Calculated properties

1. GeTiO4 (F-43m): BLYP (remark: doubtful) hole conductivity effective mass (directional harmonic mean) 2.334 m_0
2. CsCu2Br3 (Cmcm, orthorhombic), under uniaxial strain of +1% in the [010] direction, other dimensions fixed: PBE+D3(BJ) hole conductivity effective mass (directional harmonic mean) 1.988 m_0
3. TiSiO4 (titanium orthosilicate) (Cmmm, orthorhombic): PBE hole conductivity effective mass (directional harmonic mean) 1.897 m_0, arithmetic mean of the Voigt and Reuss shear moduli 144.5 GPa, VRH Young's modulus 359.9 GPa
4. Ag5PS4Cl2 (Amm2), +1% uniaxial strain along [001]: PBE+D3 (remark: doubtful) hole conductivity effective mass (directional harmonic mean) 1.495 m_0
5. disodium sulfate-V, (001) plane strained biaxially by +4.5%: r2SCAN (remark: doubtful) hole conductivity effective mass (directional harmonic mean) 7.274 m_0
6. c-zirconium(IV) oxide: MS2 hole conductivity effective mass (directional harmonic mean) 0.702 m_0
7. ordered ZrBr2.5Cl1.5 (P1, triclinic), (010) plane strained biaxially by +1.2%: LDA (remark: doubtful) hole conductivity effective mass (directional harmonic mean) 1.357 m_0
8. α-quartz germanium(IV) oxide: PBE (remark: doubtful) hole conductivity effective mass (directional harmonic mean) 4.635 m_0